Task: estimate the r2SCAN+U+rVV10 result for CsVBr$_{3}$ [P6$_{3}$/mmc, hexagonal] (at 300 K).
Answer: phonon frequency at 50% of cumulative κ$_{lat}$ (grain size 100 nm) 53 cm-1 and phonon frequency at 90% of cumulative κ$_{lat}$ (grain size 100 nm) 213 cm-1

Q: What does r2SCAN+rVV10 give for TiSb$_{3}$S$_{8}$ [R-3m, rhombohedral] (at 300 K)?
A: The phonon frequency at 50% of cumulative κ$_{lat}$ (grain size 100 nm) is 52 cm-1 and the phonon frequency at 90% of cumulative κ$_{lat}$ (grain size 100 nm) is 145 cm-1.

Q: What does r²SCAN give for ZnMnAlS4 [Imma] (at 600 K)?
A: The phonon frequency at 50% of cumulative κ$_{lat}$ (grain size 100 nm) is 71 cm-1 and the phonon frequency at 90% of cumulative κ$_{lat}$ (grain size 100 nm) is 188 cm-1.

Q: What does r²SCAN give for ordered CaZr$_{0.5}$Ti$_{0.5}$SiO$_{5}$ [P-1, triclinic] (at 300 K)?
A: The phonon frequency at 50% of cumulative κ$_{lat}$ (grain size 100 nm) is 126 cm-1 and the phonon frequency at 90% of cumulative κ$_{lat}$ (grain size 100 nm) is 547 cm-1.

Task: estimate the r²SCAN result for SmPS$_{4}$ [I4$_{1}$/acd, tetragonal] (at 300 K).
Answer: phonon frequency at 50% of cumulative κ$_{lat}$ (grain size 100 nm) 37 cm-1 and phonon frequency at 90% of cumulative κ$_{lat}$ (grain size 100 nm) 81 cm-1

Q: What does r²SCAN give for Ba$_{2}$CuWO$_{6}$ [I4/mmm, tetragonal] (at 600 K)?
A: The phonon frequency at 50% of cumulative κ$_{lat}$ (grain size 100 nm) is 85 cm-1 and the phonon frequency at 90% of cumulative κ$_{lat}$ (grain size 100 nm) is 351 cm-1.

Task: estimate the r²SCAN result for RhNbO4 [P2/c] (at 600 K).
Answer: phonon frequency at 50% of cumulative κ$_{lat}$ (grain size 100 nm) 106 cm-1 and phonon frequency at 90% of cumulative κ$_{lat}$ (grain size 100 nm) 294 cm-1

Task: estimate the r2SCAN+U result for Sc$_{2}$TiVO$_{6}$ [R3, rhombohedral] (at 600 K).
Answer: phonon frequency at 50% of cumulative κ$_{lat}$ (grain size 100 nm) 108 cm-1 and phonon frequency at 90% of cumulative κ$_{lat}$ (grain size 100 nm) 246 cm-1

Q: What does r2SCAN+U give for Ba$_{3}$Co$_{3}$(TeO$_{6}$)(PO$_{4}$)$_{2}$ [P321, trigonal] (at 300 K)?
A: The phonon frequency at 50% of cumulative κ$_{lat}$ (grain size 100 nm) is 41 cm-1 and the phonon frequency at 90% of cumulative κ$_{lat}$ (grain size 100 nm) is 229 cm-1.

Task: estimate the r²SCAN result for Ag$_{2}$CdSiSe$_{2}$S$_{2}$ [C2, monoclinic] (at 300 K).
Answer: phonon frequency at 50% of cumulative κ$_{lat}$ (grain size 100 nm) 29 cm-1 and phonon frequency at 90% of cumulative κ$_{lat}$ (grain size 100 nm) 99 cm-1

Task: estimate the r²SCAN result for calcite-type ScBO$_{3}$ [R-3c, rhombohedral] (at 300 K).
Answer: phonon frequency at 50% of cumulative κ$_{lat}$ (grain size 100 nm) 157 cm-1 and phonon frequency at 90% of cumulative κ$_{lat}$ (grain size 100 nm) 296 cm-1

Q: What does r²SCAN give for CaAg$_{2}$P$_{4}$O$_{12}$ [P4/nbm, tetragonal] (at 600 K)?
A: The phonon frequency at 50% of cumulative κ$_{lat}$ (grain size 100 nm) is 110 cm-1 and the phonon frequency at 90% of cumulative κ$_{lat}$ (grain size 100 nm) is 639 cm-1.

Q: What does r2SCAN+rVV10 give for BiTeI [P3m1, trigonal] (at 600 K)?
A: The phonon frequency at 50% of cumulative κ$_{lat}$ (grain size 100 nm) is 34 cm-1 and the phonon frequency at 90% of cumulative κ$_{lat}$ (grain size 100 nm) is 75 cm-1.

Q: What does r²SCAN give for MgTa$_{2}$S$_{4}$ [Imm2, orthorhombic] (at 300 K)?
A: The phonon frequency at 50% of cumulative κ$_{lat}$ (grain size 100 nm) is 91 cm-1 and the phonon frequency at 90% of cumulative κ$_{lat}$ (grain size 100 nm) is 133 cm-1.

Task: estimate the r²SCAN result for Sr$_{2}$CuO$_{2}$F$_{2}$ [I4/mmm, tetragonal] (at 300 K).
Answer: phonon frequency at 50% of cumulative κ$_{lat}$ (grain size 100 nm) 107 cm-1 and phonon frequency at 90% of cumulative κ$_{lat}$ (grain size 100 nm) 277 cm-1

Task: estimate the r²SCAN result for Nd2TiO5 [Pnma] (at 300 K).
Answer: phonon frequency at 50% of cumulative κ$_{lat}$ (grain size 100 nm) 74 cm-1 and phonon frequency at 90% of cumulative κ$_{lat}$ (grain size 100 nm) 260 cm-1